Simulation summary

Q: What does r2SCAN+rVV10 give for AlCs<sub>3</sub>Te<sub>3</sub> in P2<sub>1</sub>/c, monoclinic?
A: The VBM-referenced center of mass of the occupied Te 5p partial DOS is -1.00 eV.

Q: What does r2SCAN give for La2AgS4 in P21/c?
A: The VBM-referenced center of mass of the occupied S 3p partial DOS is -2.32 eV.

Q: What does r2SCAN+rVV10 give for Ga<sub>2</sub>ZnTeSe<sub>3</sub> in P1, triclinic?
A: The VBM-referenced center of mass of the occupied Te 5s partial DOS is -10.71 eV, the occupation n_5p per Te atom is 4.4, the VBM-referenced center of mass of the occupied Te 5p partial DOS is -2.18 eV, the occupation n_4p per Se atom is 4.6 and the VBM-referenced center of mass of the occupied Se 4p partial DOS is -2.73 eV.

Task: estimate the r2SCAN+rVV10 result for LaBaLiS<sub>3</sub> in Pnma, orthorhombic.
Answer: VBM-referenced center of mass of the occupied S 3p partial DOS -1.48 eV